First-principles data

formula & system & theory & remark & result \\
\hline
Si(100)-(2×1), with one OH and one H on each dimer, and every OH on the same side of the row, after 3.4 exchanges per nm² of OH for Cl & one impact of a neutral 25 eV Ar atom, incident along the normal, on a line that passes 1.39 Å from Cl 1.9 Å above the top and 1.74 Å from Si 0.1 Å below the top, slab at 0 K & r2SCAN molecular dynamics & one trajectory, not a mean & maximum depth d_max of Ar below the topmost host atom (negative above it) 1.57 Å; minimum over time of the distance from the projectile to the nearest Cl atom 1.89 Å; minimum over time of the distance from the projectile to the nearest H atom 2.25 Å; minimum over time of the distance from the projectile to the nearest Si atom 1.93 Å; largest kinetic energy acquired by a recoiling Si atom of the target 1.57 eV; largest kinetic energy acquired by a recoiling H atom of the target 0.46 eV \\
bare Cu(100) & one impact of a neutral 50 eV Ar atom, incident along the normal, on a line that passes 0.95 Å from Cu at the top and 1.75 Å from Cu at the top, slab at 0 K & r2SCAN molecular dynamics & one trajectory, not a mean & maximum depth d_max of Ar below the topmost host atom (negative above it) 0.40 Å; minimum over time of the distance from the projectile to the nearest Cu atom 1.36 Å; largest kinetic energy acquired by a recoiling Cu atom of the target 16.18 eV \\
β-Si3N4(0001) with 6.0 NH2 and 6.0 NH per nm², after adding 2.7 HCl per nm² & one impact of a neutral 25 eV Ar atom, incident along the normal, on a line that passes 1.67 Å from Cl 1.9 Å above the top and 1.51 Å from H 0.5 Å above the top, slab at 0 K & r2SCAN molecular dynamics & one trajectory, not a mean & maximum depth d_max of Ar below the topmost host atom (negative above it) 1.30 Å; minimum over time of the distance from the projectile to the nearest Cl atom 2.07 Å; minimum over time of the distance from the projectile to the nearest H atom 1.60 Å; minimum over time of the distance from the projectile to the nearest N atom 1.96 Å; minimum over time of the distance from the projectile to the nearest Si atom 2.41 Å; largest kinetic energy acquired by a recoiling Si atom of the target 0.96 eV \\
GaN(0001), with three Cl for every four top Ga atoms & one impact of a neutral 25 eV Ar atom, incident along the normal, aimed at a point 0.1 Å from the highest atom, which is Cl, on a line that passes 0.13 Å from Cl 2.1 Å above the top and 0.40 Å from Ga at the top, slab at 0 K & r2SCAN molecular dynamics & one trajectory, not a mean & maximum depth d_max of Ar below the topmost host atom (negative above it) -3.25 Å; minimum over time of the distance from the projectile to the nearest Cl atom 1.60 Å \\
initially bare TiN(100), after adding 8.4 Cl per nm² & one impact of a neutral 50 eV Ar atom, incident along the normal, aimed at a point 0.1 Å from the highest atom, which is Cl, on a line that passes 0.10 Å from Cl 2.2 Å above the top and 0.10 Å from Ti at the top, slab at 0 K & r2SCAN molecular dynamics & one trajectory, not a mean & maximum depth d_max of Ar below the topmost host atom (negative above it) -3.02 Å; minimum over time of the distance from the projectile to the nearest Cl atom 1.33 Å; minimum over time of the distance from the projectile to the nearest Ti atom 3.16 Å; largest kinetic energy acquired by a recoiling Ti atom of the target 30.83 eV; largest kinetic energy acquired by a recoiling N atom of the target 8.89 eV; largest kinetic energy acquired by a recoiling Cl atom of the target 26.64 eV \\